Computed values

[HSE06] KAuSnS4 (P-1): calculated minimum vertical gap between the valence and conduction bands = 2.32 eV
[HSE06] RbHSeO3 (P-1): calculated minimum vertical gap between the valence and conduction bands = 5.96 eV